DFT results

1. hydroxylated wurtzite ZnO(0001) with a bridging OH density of 5.6 × 10¹⁴ cm⁻², Cl atom (in ClH2Si; bonded to Si) of reacted SiH2Cl2 (split into ClH2Si (on O) and Cl (on Zn)), 0.92 nm⁻² coverage: HSE06 ΔSCF on r2SCAN+rVV10 geometries (remark: not checked against measurements; the slab has an unscreened polarization field; other products may be lower) Cl 2p3/2 binding energy shift relative to Cl bonded to Si in gas-phase SiH<sub>2</sub>Cl<sub>2</sub> -3.31 eV
2. bare amorphous HfO<sub>2</sub> substrate, Cl atom (in Cl3Hf; bonded to Hf; Cl-Hf 2.34 Å) of reacted HfCl4 (split into Cl3Hf (on Hf and O) and Cl (on Hf)), 0.84 nm⁻² coverage: r2SCAN ΔSCF on r2SCAN+rVV10 geometries (remark: not checked against measurements; one small patch, and a learned potential made the glass; other products may be lower) Cl 2p3/2 binding energy shift relative to Cl bonded to Hf in gas-phase HfCl<sub>4</sub> -2.10 eV, initial-state contribution to the Cl 2p3/2 core-level shift relative to Cl bonded to Hf in gas-phase HfCl<sub>4</sub> -1.02 eV, final-state relaxation contribution to the Cl 2p3/2 chemical shift from chlorine bonded to hafnium in the free HfCl<sub>4</sub> molecule -1.08 eV
3. silicon (100) surface in the 2×1 reconstruction with one chlorine atom bonded to each dimer atom, Cl atom (in Cl2Si; bonded to Si; one of 2 alike) of reacted SiCl2 (turned into Cl3Si (with Cl from the slab, on Si)), 0.85 nm⁻² coverage: r2SCAN ΔSCF on r2SCAN+rVV10 geometries (remark: not checked against measurements; other products may be lower) Cl 2p3/2 binding energy shift relative to Cl bonded to Si in gas-phase SiCl<sub>2</sub> -1.08 eV, initial-state contribution to the Cl 2p3/2 core-level shift relative to Cl bonded to Si in gas-phase SiCl<sub>2</sub> 0.44 eV, final-state relaxation contribution to the Cl 2p3/2 chemical shift from chlorine bonded to silicon in the free SiCl<sub>2</sub> molecule -1.52 eV
4. α-cristobalite SiO<sub>2</sub>(101) surface with 2.4 OSi(CH3)3 and 2.4 OH groups per nm², Cl atom (in Cl2OS; bonded to S; Cl-S 2.43 Å) of reacted SOCl2 (turned into CH3Cl2OS (with CH3 from the slab, on Si)), 0.61 nm⁻² coverage: r2SCAN ΔSCF on r2SCAN+rVV10 geometries (remark: not checked against measurements; one of several forms of this termination; other products may be lower) Cl 2p3/2 binding energy shift relative to Cl bonded to S in gas-phase SOCl<sub>2</sub> -4.45 eV, initial-state contribution to the Cl 2p3/2 core-level shift relative to Cl bonded to S in gas-phase SOCl<sub>2</sub> -3.45 eV, final-state relaxation contribution to the Cl 2p3/2 chemical shift from chlorine bonded to sulfur in the free SOCl<sub>2</sub> molecule -1.00 eV